MoVNbO8 (Cm, No. 8) by r²SCAN -> conduction-band effective mass 1.19 m_0
Zn2In3GaO8 (R-3m) by HISS -> computed direct band gap 4.140 eV
CuNaSe (Cmcm, No. 63), at a pressure of 4 GPa by GGA-PBEsol -> static dielectric constant κ 11
YC3O6H3 (R3m, No. 160) by GGA-PBEsol -> lowest Γ-point phonon frequency excluding acoustic modes (imaginary reported as negative) 135.9 cm^-1, average high-frequency dielectric constant 3.184, n_avg (long-wavelength limit, mean over directions) 1.784, refractive index difference ne − no -0.008
AgPdIn2Bi2 (F222) by PET-MAD-S 1.6 (machine-learned potential) -> GH 11.71 GPa, aggregate Young's modulus Y (VRH) 33.05 GPa, Poisson's ratio (Hill) 0.411, longitudinal wave velocity of the polycrystalline aggregate 2.787 km/s, polycrystalline transverse sound velocity 1.081 km/s, Debye temperature from elastic constants 126.9 K
Ta2BaAs2O11 (R-3m, No. 166) by GGA-PBEsol (remark: without LO-TO splitting) -> highest optical phonon frequency at Γ 1045 cm^-1
Sc6SiGe2Se3 (C2/m, No. 12) by r²SCAN -> ΔEf -1.4 eV/atom
CuAu2Ti (P4/mmm, No. 123) by mBEEF -> mean atomic volume 15 Å^3/atom
LiSr2CuO4 (P4/mmm) by HSE03+SOC -> conduction-band effective mass 1.16 m_0
Zr3S5Te (P3m1, No. 156), -1.5% uniaxial deformation along [11-20] by HSE06+D3(BJ) -> computed band gap 0.0 eV
NiFeHf4 (P4/mmm, No. 123), same cell size and shape as Ti4FeNi by r²SCAN -> electronic density of states near the Fermi level (within about 0.2 eV) 0.734 states/eV per atom
Ta2WGe6 (C222) by LDA -> mean atomic volume 15 Å^3/atom
MoVSiGe (Pmm2, No. 25) by GGA-PBEsol -> density ρ 7.204 g/cc, mean NN distance 2.522 Å, a 2.946 Å, b-axis length 7.539 Å, c-axis length 5.139 Å, mean bond length between the V site and its 12 nearest neighbours 2.739 Å
MgNiCo2N (P4/mmm, No. 123) by GGA-PBEsol -> mean atomic volume 10 Å^3/atom
CrB-type yttrium monosilicide, biaxially strained by +3% in the (100) plane, cell otherwise fixed by MACE-MPA-0 (machine-learned potential) (remark: without LO-TO splitting) -> highest optical phonon frequency at Γ 257 cm^-1
Ni8Re (I4/mmm, No. 139) by GGA-PBEsol -> incompressibility 252 GPa
tetragonal silicon(IV) sulfide by r²SCAN -> incompressibility 30 GPa
Ir3NiSi2 (P-4m2) by PET-OMat-S (machine-learned potential) (remark: without LO-TO splitting) -> highest optical phonon frequency at Γ 392 cm^-1
In4AuNi (P4/mmm, No. 123) by PET-OMat-S (machine-learned potential) -> incompressibility 60 GPa
A-type yttrium(III) oxide, [0001]–[11-20] shear strain: +1.8% by GGA-PBEsol -> E_strain 1.169 meV per atom, stress in shear 1.569 GPa
AgCuAl3 (I4mm) by HSE06 (remark: without LO-TO splitting) -> highest optical phonon frequency at Γ 240 cm^-1
SrHOI (P63mc, No. 186) by GGA-PBEsol -> conduction-band effective mass 0.32 m_0
PbCsO6I (P312, No. 149), at a pressure of 5 GPa by SCAN+rVV10 -> mean atomic volume 17 Å^3/atom
Sr4TeSe3 (R-3m, No. 166) by HSE06 -> computed direct band gap 3.171 eV